HSE06-D3(BJ)//r²SCAN+rVV10 gives RuO4 adsorbed on a full inhibitor layer of 1,2,4-triazole (bound by triazole + OH* → C2H2N3* + H2O; 3.4 per nm²), less one molecule per cell, on amorphous SiO2 surface bearing 4.1 OH groups per nm² (1.45 nm² surface unit cell) (remark: not checked against measurements; one patch of a glass that a learned potential made; the slab has a lower form) a molecular adsorption energy (negative if bound) of -0.55 eV.